Calculated properties

compound; symmetry; system; method; remark; result
LaCu2Bi2S2O4; I4/mmm; neutral S vacancy, 33-atom cell; r2SCAN+D3(BJ)-ATM; -; density of electronic states g(E) within roughly 0.4 eV on either side of the Fermi level 0.244 states/eV per atom
WNi7; P-6m2; neutral Ni vacancy (site 1 of 3), 24-atom cell; HISS; doubtful: the average over energy may be far from the value at the Fermi level itself, and can even change the other way; density of electronic states g(E) within roughly 0.4 eV on either side of the Fermi level 0.444 states/eV per atom
ZrCuSi2; P4/nmm; -; r2SCAN; -; density of electronic states g(E) within roughly 0.4 eV on either side of the Fermi level 0.342 states/eV per atom
Al6PtSr; No. 123; neutral H in an interstitial position (H_{i}), 32-atom cell; HSE06; -; density of electronic states g(E) within roughly 0.4 eV on either side of the Fermi level 0.238 states/eV per atom
Pd2Sr3As3; No. 11; neutral As-on-Pd antisite (AsPd), 32-atom cell; r2SCAN; -; density of electronic states g(E) within roughly 0.4 eV on either side of the Fermi level 0.293 states/eV per atom
Ti3WSi8; C222; neutral Ti vacancy (site 1 of 2), 24-atom cell; r2SCAN; -; density of electronic states g(E) within roughly 0.4 eV on either side of the Fermi level 0.300 states/eV per atom
Cu3NiCo6; No. 156; -; MS-B86bl; -; "density of electronic states g(E) within roughly 0.4 eV on either side of the Fermi level 0.716 states/eV per atom; spin polarisation in the vicinity of the Fermi level -56.38 %; maximum atom-resolved spin moment 1.785 μ_B"
Pd4CuAg; P-1; -; PBEsol; -; density of electronic states g(E) within roughly 0.4 eV on either side of the Fermi level 1.291 states/eV per atom
Ti3Pd4; R-3; neutral Ti vacancy, 28-atom cell; HSEsol; -; density of electronic states g(E) within roughly 0.4 eV on either side of the Fermi level 0.637 states/eV per atom
Al4NiSc; No. 11; -; LDA; -; density of electronic states g(E) within roughly 0.4 eV on either side of the Fermi level 0.336 states/eV per atom
GaAlIn2NAs3; No. 39; -; HSE06; -; density of electronic states g(E) within roughly 0.4 eV on either side of the Fermi level 0.029 states/eV per atom
Bi2ScBa3O9; No. 164; Bi-site Ge (GeBi), 1 in 4; PBEsol; -; density of electronic states g(E) within roughly 0.4 eV on either side of the Fermi level 0.080 states/eV per atom
In2Te; No. 164; -; WC; -; density of electronic states g(E) within roughly 0.4 eV on either side of the Fermi level 0.313 states/eV per atom
RhRuMoW; No. 47; -; r2SCAN; -; density of electronic states g(E) within roughly 0.4 eV on either side of the Fermi level 0.745 states/eV per atom
W7Ta; No. 123; Ta-site Zr (ZrTa), 1 in 4; PBEsol; -; density of electronic states g(E) within roughly 0.4 eV on either side of the Fermi level 0.405 states/eV per atom
InZr2C; No. 166; -; r2SCAN; -; density of electronic states g(E) within roughly 0.4 eV on either side of the Fermi level 0.313 states/eV per atom
TaIr; Pmma; Pb substituting for Ir (site 2 of 2), 1 in 12; r2SCAN+SOC; -; density of electronic states g(E) within roughly 0.4 eV on either side of the Fermi level 0.713 states/eV per atom
SnScO2; No. 166; neutral Sn interstitial (Sn_{i}), 28-atom cell; PBEsol; -; density of electronic states g(E) within roughly 0.4 eV on either side of the Fermi level 0.129 states/eV per atom
Al4CuRh3La2; No. 115; -; rev-vdW-DF2; -; density of electronic states g(E) within roughly 0.4 eV on either side of the Fermi level 0.725 states/eV per atom
Ni6ZrGe6; No. 162; -; HSE06; -; density of electronic states g(E) within roughly 0.4 eV on either side of the Fermi level 0.429 states/eV per atom
AuPd2La5; No. 140; -; MS-B86bl; -; density of electronic states g(E) within roughly 0.4 eV on either side of the Fermi level 1.091 states/eV per atom
CuAu5Ca6; No. 65; -; r2SCAN+SOC; -; density of electronic states g(E) within roughly 0.4 eV on either side of the Fermi level 0.568 states/eV per atom
Cu2PtRh; No. 8; Pt-site Al (AlPt), 1 in 9; PBEsol; -; density of electronic states g(E) within roughly 0.4 eV on either side of the Fermi level 0.930 states/eV per atom
CsCl-type FeCo; -; Fe-site Bi (BiFe), 1 in 16; PBEsol; -; "density of electronic states g(E) within roughly 0.4 eV on either side of the Fermi level 0.917 states/eV per atom; spin polarisation in the vicinity of the Fermi level -62.76 %; total magnetic moment per cell 67.46 μ_B; maximum atom-resolved spin moment 2.741 μ_B"